Calculated properties

Calculations on interstitial carbon paired with interstitial fluorine in silicon (charge -1, Cs symmetry, local vibrational mode: the 3rd highest of 3 found about its light atoms, mainly a stretch of Si-F) with PBEsol at r²SCAN's lattice (remark: further local modes may be missing) yield a harmonic wavenumber (64-site cell, one k-point) of 656 cm-1.

With r²SCAN, we obtain for wurtzite GaN alloyed with Lu at 16.7% of the cation sites (fully relaxed Ga40Lu8N48 supercell, one special quasi-random structure) (remark: not checked against measurements) an electromechanical coupling kt² of 4.4 %.